Computed values

[HSEsol+SOC] CdGeN2 in Pna21: computed band gap = 2.2 eV
[DFT-r2SCAN] TiTaAlN(11-20) surface in P-6m2, film thickness 4.5 Å: computed band gap = 0.0 eV
[DFT-HSE06] TiSn2(010) surface in Fddd, film thickness 4.8 Å: computed band gap = 0.0 eV
[r2SCAN+D3(BJ)-ATM] CaLaYAg(110) surface in P4mm, film thickness 12.8 Å: computed band gap = 0.0 eV
[DFT-HSE06] Ag4Cu, thin (001)-oriented layer, ~9 Å slab cut parallel to {111} of the cubic parent structure, with Zn occupying the outermost Ag sites: computed band gap = 0.0 eV
[HSEsol] GaPbIO6(11-20) surface in P312, film thickness 10.3 Å: computed band gap = 3.6 eV
[DFT-PBEsol] Cd2CuP2O8 in P-1, (001) surface, 19.5 Å film: computed band gap = 0.8 eV
[HISS] Ba2NiF6, thin (0001)-oriented layer, approximately 9 Å thick, indexed in the ordered unit cell, with Sr on the outermost Ba sites: computed band gap = 7.3 eV
[HSE12s] Mg2BN2Br(010) surface in C2/c, film thickness 9.9 Å: computed band gap = 3.5 eV
[DFT (LDA)] AuGeTe4, thin (100)-oriented layer, slab thickness of about 10 Å, surface indexed in the ordered cell: computed band gap = 0.0 eV
[DFT-HSE06] TiTa2WN4 in P3m1, (11-20) surface, 7.2 Å film: computed band gap = 0.0 eV
[DFT-HSE06] pseudobrookite-type Sc2TiO5(001) surface, film thickness 10.0 Å: computed band gap = 5.3 eV
[DFT-HSE06] BaSnO3 in R-3: computed band gap = 4.5 eV [experiment: BaSnO3 (perovskite, Pm-3m): band gap 3.1 eV]
[DFT-PBEsol] Pt5Ni, thin (010)-oriented layer, ~12 Å thick, outermost Pt replaced by Cu: computed band gap = 0.0 eV
[HSE12s] ZrMoGe in Pnma: computed band gap = 0.0 eV
[DFT (LDA)] Ca4Ir2PdPtN4 in Fmmm: computed band gap = 0.0 eV